Computed values

Formula	System	Functional	Remark	Impurity segregation energy measured from its most stable position in bulk RuAl (negative if trapped) [eV]
carbon incorporated interstitially at the asymmetric Σ75 (3 -4 0)/(2 -11 10) interface between CsCl-type RuAl grains misoriented by 52.2°	site ranked 89 of 125 from the most stable by a learned potential, 0.75 solute atoms per nm²	RPBE	not checked against measurements	0.47